Task: estimate the DFT (r2SCAN) result for P on Si's site next to S on O's site in alpha-quartz SiO2 (P3221) (charge -1).
Answer: Bader atomic charge at a single Si site (distance to defect centre: 3.5 Å) 3.23 e, Bader atomic charge at a single O site (distance to defect centre: 3.6 Å) -1.63 e, average net Bader charge of 2 oxygen atoms at a distance of 3.7 Å from the defect centre -1.63 e, Bader atomic charge at a single O site (distance to defect centre: 3.9 Å) -1.63 e, Bader atomic charge at a single Si site (distance to defect centre: 3.9 Å) 3.22 e and Bader atomic charge at a single O site (distance to defect centre: 5.1 Å) -1.61 e